TiO2:Ga,Cl (rutile, 2 Ga_Ti + 2 Cl_O in 8 f.u.), lowest-energy config. found, zero-stress cell, s.g. Cm, ideal-rutile axes a ≤ b, monodomain, const. strain, 0 K; DFT (LDA) (remark: the same calculation in r2SCAN+rVV10 missed its lab check; the cell is polar, so this may be a frozen ferroelectric's response; undoped rutile TiO2 comes out much too soft); mean static permittivity: 35.3; static permittivity along a: 31.3; static permittivity along b: 31.3; static permittivity along c: 43.2
anatase TiO2 co-doped with 1 Pb substituting for Ti and 2 interstitial H per 8 formula units, lowest-energy arrangement identified, zero stress, space group P2, ideal anatase setting with a ≤ b, monodomain, clamped (constant-strain) response at 0 K; DFT-PBEsol (remark: the same calculation in r2SCAN+rVV10 missed its lab check); mean static permittivity: 35.0; static permittivity along a: 37.9; static permittivity along b: 37.9; static permittivity along c: 29.1
P21/c-phase ZrO2 with 12.5% of cation sites Al, 6.25% of cation sites Si and 3.12% of O sites vacant to compensate charge, fully relaxed Zr26Al4Si2O62 supercell, one special quasi-random structure; hybrid DFT (HSE06) (remark: the monoclinic phase is strongly distorted; linear only in small fields); mean static permittivity (at fixed strain): 18.1; lowest principal static permittivity (at fixed strain): 16.0; middle principal static permittivity (at fixed strain): 18.6; highest principal static permittivity (at fixed strain): 19.7
tetragonal (P42/nmc) ZrO2 with Ce on 6.25% of the cation sites, clamped to the polar phase's (111) plane at -2% biaxial strain, in its own lowest orientation, one quasi-random Zr30Ce2O64 cell; DFT (LDA) (remark: the same calculation in r2SCAN+rVV10 missed its lab check; functionals disagree widely); mean static permittivity (at fixed strain): 37.9; static permittivity normal to the film (at fixed strain, with its fourfold axis at about 55° to the film's normal): 47.2; lowest principal static permittivity (at fixed strain): 21.9; middle principal static permittivity (at fixed strain): 35.3; highest principal static permittivity (at fixed strain): 56.5
HfO2, tetragonal, S.G. P42/nmc, cation sites 3.12% Ba and 6.25% Nb, fully relaxed Hf29Nb2BaO64 supercell, one special quasi-random structure; DFT (r2SCAN) (remark: the same calculation in r2SCAN+rVV10 missed its lab check; the tetragonal cell is distorted, and is tetragonal only on average); mean static permittivity (at fixed strain): 31.7; lowest principal static permittivity (at fixed strain): 22.5; middle principal static permittivity (at fixed strain): 33.9; highest principal static permittivity (at fixed strain): 38.8
perovskite-type SrTiO3 in which lanthanum replaces 1 of the strontium atoms and nitrogen replaces 1 of the oxygen atoms in 8 formula units, most stable configuration found, fully relaxed, P1 symmetry, pseudocubic a ≤ b ≤ c, clamped single-domain values at 0 K; DFT-PBEsol (remark: the same calculation in r2SCAN+rVV10 missed its lab check; a very soft mode makes the permittivity uncertain along one axis; functionals disagree on whether it's polar; the cell is polar, so this may be a frozen ferroelectric's response; omits the quantum motion that keeps real SrTiO3 non-polar); mean static permittivity: 293; static permittivity along a: 321; static permittivity along b: 220; static permittivity along c: 338
tetragonal (P42/nmc) HfO2 with Ti on 6.25% of the cation sites, clamped to the polar phase's (001) plane at -3% biaxial strain, in its own lowest orientation, one quasi-random Hf30Ti2O64 cell; DFT (r2SCAN) (remark: the same calculation in r2SCAN+rVV10 missed its lab check; the tetragonal cell is distorted, and is tetragonal only on average); mean static permittivity (at fixed strain): 31.4; static permittivity normal to the film (at fixed strain, with its fourfold axis along the film's normal): 17.9; lowest principal static permittivity (at fixed strain): 17.8; middle principal static permittivity (at fixed strain): 32.3; highest principal static permittivity (at fixed strain): 44.0
Ruddlesden-Popper Sr5Ti4O13, (001) film clamped to the lattice of SrMoO3, space group Cmc21, the ideal Ruddlesden-Popper cell's axes a ≤ b, single domain at 0 K and fixed strain; DFT-PBEsol (remark: the same calculation in r2SCAN+rVV10 missed its lab check; the cell is polar, so this may be a frozen ferroelectric's response); mean static permittivity: 74.5; static permittivity normal to the film: 38.3; static permittivity along a: 92.6; static permittivity along b: 92.6; static permittivity along c: 38.3
(Y, Ta) co-doped monoclinic ZrO2 (P21/c) with 3.12% Y and 3.12% Ta on the cation sites, fully relaxed Zr30YTaO64 supercell, one special quasi-random structure; hybrid DFT (HSE06); mean static permittivity (at fixed strain): 19.4; lowest principal static permittivity (at fixed strain): 16.3; middle principal static permittivity (at fixed strain): 20.1; highest principal static permittivity (at fixed strain): 21.9
Gd,Ga-codoped t-ZrO2 (P42/nmc) with 6.25% Gd and 6.25% Ga on the cation sublattice and 3.12% of O sites vacant for charge compensation, fully relaxed Zr28Gd2Ga2O62 supercell, one special quasi-random structure; DFT (LDA) (remark: the same calculation in r2SCAN+rVV10 missed its lab check); mean static permittivity (at fixed strain): 30.5; lowest principal static permittivity (at fixed strain): 26.8; middle principal static permittivity (at fixed strain): 28.5; highest principal static permittivity (at fixed strain): 36.1
(001)-oriented TiO2/HfO2 superlattice in the rutile structure, 1 and 3 cation planes in turn, stress-free, space group Cmmm, the ideal rutile cell's axes a ≤ b, single domain at 0 K and fixed strain; DFT (LDA) (remark: the same calculation in r2SCAN+rVV10 missed its lab check; undoped rutile TiO2 comes out much too soft); mean static permittivity: 46.0; static permittivity normal to the layers: 52.6; static permittivity along a: 42.6; static permittivity along b: 42.6; static permittivity along c: 52.6
perovskite SrTiO3 with 4 Ba for Sr in 8 formula units, one quasi-random cell, (001) film at 0% biaxial strain, space group Cc, pseudocubic axes a ≤ b, single domain at 0 K and fixed strain; r²SCAN+rVV10 with PBEsol's Born charges and ε∞ (remark: this method missed its lab check; functionals disagree over twofold along one direction; for one orientation of the dopants; the cell is polar, so this may be a frozen ferroelectric's response; omits the quantum motion that keeps real SrTiO3 non-polar); mean static permittivity: 108; static permittivity normal to the film: 103; static permittivity along a: 111; static permittivity along b: 111; static permittivity along c: 103